| Compound | Space group | System | Method | Remark | Result |
|---|---|---|---|---|---|
| rhombohedral Al9Sr5 | R-3m | relaxed using the r2SCAN functional | HSE06 + Boltzmann transport with a constant relaxation time | the same calculation in r2SCAN missed its lab check on Hall coefficients for a constant mean free path; so anisotropic that a polycrystal's value can lie far from the mean | ordinary low-field Hall coefficient RH for B ∥ a at 295 K (negative for electrons) 5.69 ×10⁻¹⁰ m³/C; ordinary Hall coefficient R0 in the low-field limit (T = 295 K, H ∥ c, negative for electrons) 5.92 ×10⁻¹⁰ m³/C; orientation-averaged normal Hall coefficient at 295 K (low field, negative for n-type conduction) 5.77 ×10⁻¹⁰ m³/C |
| MoSi2-type Ni2Ta | - | relaxed using the r2SCAN functional | r2SCAN + Boltzmann transport with a constant mean free path | this method missed its lab check; the lattice has imaginary phonons at 295 K in one or more functionals | ordinary low-field Hall coefficient RH for B ∥ a at 295 K (negative for electrons) 0.796 ×10⁻¹⁰ m³/C; ordinary Hall coefficient R0 in the low-field limit (T = 295 K, H ∥ c, negative for electrons) 1.27 ×10⁻¹⁰ m³/C; orientation-averaged normal Hall coefficient at 295 K (low field, negative for n-type conduction) 0.954 ×10⁻¹⁰ m³/C |
| NaCl-type BiSc | - | - | r2SCAN + Boltzmann transport with electron-phonon scattering | this method missed its lab check on Hall coefficients for a constant mean free path; without dispersion, so weakly bound layers or chains may lie too far apart | ordinary Hall coefficient R0 in the weak-field limit at 295 K (negative for electron-like carriers) 9.27 ×10⁻¹⁰ m³/C; phonon-limited μH(295 K) 47 cm2/V·s |
| trigonal F6Hg3Nb | P-31m | relaxed using the r2SCAN functional | PBEsol + Boltzmann transport with a constant relaxation time | the same calculation in r2SCAN missed its lab check on Hall coefficients for a constant mean free path; without dispersion, so weakly bound layers or chains may lie too far apart; the mean Hall coefficient's sign depends on the scattering that is assumed; may not be converged; so anisotropic that a polycrystal's value can lie far from the mean; numerically unsure, as it hardly conducts in one direction | ordinary low-field Hall coefficient RH for B ∥ a at 295 K (negative for electrons) 2.10 ×10⁻¹⁰ m³/C; ordinary Hall coefficient R0 in the low-field limit (T = 295 K, H ∥ c, negative for electrons) -2.13 ×10⁻¹⁰ m³/C; orientation-averaged normal Hall coefficient at 295 K (low field, negative for n-type conduction) 0.688 ×10⁻¹⁰ m³/C |
| hexagonal ReB2 | P63/mmc | r2SCAN structure | HSE06 + Boltzmann transport with a constant relaxation time | the same calculation in r2SCAN missed its lab check on Hall coefficients for a constant mean free path; the mean Hall coefficient's sign depends on the scattering that is assumed; so anisotropic that a polycrystal's value can lie far from the mean | ordinary low-field Hall coefficient RH for B ∥ a at 295 K (negative for electrons) 0.899 ×10⁻¹⁰ m³/C; ordinary Hall coefficient R0 in the low-field limit (T = 295 K, H ∥ c, negative for electrons) -2.92 ×10⁻¹⁰ m³/C; orientation-averaged normal Hall coefficient at 295 K (low field, negative for n-type conduction) -0.373 ×10⁻¹⁰ m³/C |
| orthorhombic Ca2Cu2Ga | Immm | relaxed using the r2SCAN functional, a the shortest axis and c the longest | LAK + Boltzmann transport with a constant relaxation time | the same calculation in r2SCAN missed its lab check on Hall coefficients for a constant mean free path; the mean Hall coefficient's sign depends on the scattering that is assumed; so anisotropic that a polycrystal's value can lie far from the mean | ordinary low-field Hall coefficient RH for B ∥ a at 295 K (negative for electrons) -2.54 ×10⁻¹⁰ m³/C; ordinary RH (B ∥ b, B → 0, 295 K) 0.789 ×10⁻¹⁰ m³/C; ordinary Hall coefficient R0 in the low-field limit (T = 295 K, H ∥ c, negative for electrons) 1.56 ×10⁻¹⁰ m³/C; orientation-averaged normal Hall coefficient at 295 K (low field, negative for n-type conduction) -0.065 ×10⁻¹⁰ m³/C |
| orthorhombic Ba3Ge5 | Cmcm | r2SCAN-relaxed structure, b < a < c | LAK + Boltzmann transport with a constant mean free path | the same calculation in r2SCAN missed its lab check; a component's sign depends on the scattering that is assumed | ordinary low-field Hall coefficient RH for B ∥ a at 295 K (negative for electrons) 3.82 ×10⁻¹⁰ m³/C; ordinary RH (B ∥ b, B → 0, 295 K) 4.76 ×10⁻¹⁰ m³/C; ordinary Hall coefficient R0 in the low-field limit (T = 295 K, H ∥ c, negative for electrons) -2.50 ×10⁻¹⁰ m³/C; orientation-averaged normal Hall coefficient at 295 K (low field, negative for n-type conduction) 2.03 ×10⁻¹⁰ m³/C |
| rutile O2Os | - | relaxed using the r2SCAN functional | r2SCAN+SOC + Boltzmann transport with a constant relaxation time | the same calculation in r2SCAN missed its lab check on Hall coefficients for a constant mean free path; a component's sign depends on the scattering that is assumed | ordinary low-field Hall coefficient RH for B ∥ a at 295 K (negative for electrons) -0.011 ×10⁻¹⁰ m³/C; ordinary Hall coefficient R0 in the low-field limit (T = 295 K, H ∥ c, negative for electrons) -3.28 ×10⁻¹⁰ m³/C; orientation-averaged normal Hall coefficient at 295 K (low field, negative for n-type conduction) -1.10 ×10⁻¹⁰ m³/C |